ordered Hf0.5Zr0.5O2 (space group P-1, #2), Cr_i, an ordered alloy | r²SCAN | Q_Bader(Cr), q = +5: 2.08 e | Q_Bader(Cr), q = +4: 1.93 e | Q_Bader(Cr), q = +3: 1.74 e | Q_Bader(Cr), q = +2: 1.38 e | Q_Bader(Cr), q = +1: 1.11 e | Q_Bader(Cr), q = -3: 0.27 e